First-principles data

[r²SCAN] trigonal ZrLi2F6: bulk modulus = 66 GPa
[r²SCAN] Ga2Co3Mn3 (No. 47) (remark: the magnetic order is undecided): net magnetization = 1.90 μB per atom